the gas-phase dissociation AsOI → AsO + I by PBE0-D3(BJ)//ωB97X-D3(BJ) (remark: not checked against measurements) -> bond dissociation energy at 0 K 2.29 eV
a-InGaZnO4 at a low density of 5.24 g/cm³, O atom (bonded to 2 Ga and 1 Zn; 3.58 Å from the defect) at an O vacancy holding one H (charge +1; as H on metal; the missing O was bonded to 1 In and 2 Zn; nearest metals Zn at 1.8 Å, In at 2.2 Å, Zn at 2.9 Å, Ga at 3.1 Å and Ga at 3.2 Å) by LAK on r²SCAN geometries (remark: such values missed their lab check; a learned potential made the glass) -> quadrupole coupling C_Q of ¹⁷O 5.03 MHz
the reaction cyclo[C(C)CHCHCHCH]* → cyclo[C(C)CCHCHCH]* + H* on Rh(111) by r²SCAN+rVV10//rev-vdW-DF2 (remark: the same calculation in rev-vdW-DF2 missed its lab check; the slab's lower magnetic state isn't used) -> activation barrier from the adsorbed reactant 1.19 eV
Sc-doped polar orthorhombic Hf0.5Zr0.5O2 (Pca2₁) with Sc on 6.25% of cation sites and charge-compensating vacancies on 1.56% of O sites, (111) epitaxial film, biaxial strain of +2%, alloy modelled by one Hf15Zr15Sc2O63 SQS, spatially uniform switching by oxygen transit through the metal planes, via Pbcm by r²SCAN+rVV10 -> volume per cation site (at the transition state) 33.76 Å³, calculated band gap (at the transition state) 3.88 eV
zircon-type HfSiO4, hydrogen–nitrogen defect pair (H_i–N_O), charge +1, spin 1/2, about C1 symmetry, nucleus: N with 1 H at 1.03 Å, 1 Si at 1.75 Å and 2 Hf at 2.23 to 2.69 Å, part of the defect and with the most spin by HSE06 (remark: this charge is never the stable one) -> principal ¹⁴N hyperfine value (smallest in size) -12.7 MHz, principal ¹⁴N hyperfine value (middle in size) -12.8 MHz, principal ¹⁴N hyperfine value (largest in size) 101 MHz, core-polarization part of the isotropic ¹⁴N hyperfine coupling -37.6 MHz
amorphous In-Zn oxide (In:Zn = 1:5), O atom (neighbours Zn at 1.90 Å (which has 3 O), Zn at 2.04 Å (4 O), Zn at 2.07 Å (4 O), In at 2.25 Å (5 O); 2.16 Å from the defect) at an O vacancy (charge +1; the missing O was bonded to 4 Zn; nearest metals Zn at 1.9 Å, Zn at 1.9 Å, Zn at 2.0 Å, Zn at 2.1 Å and Zn at 3.5 Å) by r2SCAN (remark: a learned potential made the glass; it may ionize in a larger cell; this form is never the stable one in HSE06) -> net s spin on the atom (in its PAW sphere) 0.005 electrons, net p spin on the atom (in its PAW sphere) 0.035 electrons
L10 PtZn (P4/mmm) by r2SCAN (remark: not checked against measurements) -> share of the projected density of states at the Fermi level (Pt s orbitals) 15 %, share of the projected density of states at the Fermi level (Pt p orbitals) 13 %, share of the projected density of states at the Fermi level (Pt d orbitals) 44 %, share of the projected density of states at the Fermi level (Zn s orbitals) 14 %, share of the projected density of states at the Fermi level (Zn p orbitals) 13 %, share of the projected density of states at the Fermi level (Zn d orbitals) 2 %
isolated system of one neutral calcium atom and one neutral thallium atom, lowest-energy state found, separate α and β spatial orbitals by scalar-relativistic r²SCAN -> expectation value of S² (2.2 Å apart) 3.76, expectation value of S² (2.4 Å apart) 3.76, expectation value of S² (2.6 Å apart) 3.76, expectation value of S² (2.8 Å apart) 1.10
TaMoN (P4/nmm, No. 129) by LAK (remark: not checked against measurements; the lattice has imaginary phonons at 295 K in one or more functionals) -> product ρλ of resistivity and mean free path (constant mean free path, along a) 9.43 ×10⁻¹⁶ Ω m², product ρλ of resistivity and mean free path (constant mean free path, along c) 88.4 ×10⁻¹⁶ Ω m², product ρλ of resistivity and mean free path (constant mean free path, averaged over directions) 13.4 ×10⁻¹⁶ Ω m²
IrCl(CO)⁺ + CO dissociation channel of isolated IrCl(CO)2⁺ by ωB97M-V//ωB97X-D3(BJ) (remark: not checked against measurements) -> dissociation energy at 0 K 2.20 eV
Ni at the Σ3 (112)[1-10] symmetric tilt grain boundary (coherent twin) in bcc Mo, substituting for Mo, 8.22 solute atoms per nm² by r²SCAN + Landauer transport (remark: this method missed its lab check on pure metals' clean boundaries; may not be converged) -> specific resistance added to the clean boundary's 0.149 fΩ m², specific resistance 0.809 fΩ m², mean electron reflection probability 49.3 %, Landauer conductance per area 0.6090 ×10¹⁵ S/m²
Si-O bond-breaking step in wet etching of low-k SiCOH (modeled by the Si(CH3)(OH)2-OSiH3 cluster) by HF in water, associative pathway, 3 additional explicit waters, etchant concentration 1 mol/L by DLPNO-CCSD(T)/CBS//B3LYP-D4 plus ωB97M-V/SMD solvation (remark: this method missed its lab check; the change with temperature is unreliable) -> log10 of the Eyring rate per bond in s⁻¹ (80 °C, 1 mol/L of etchant) -0.7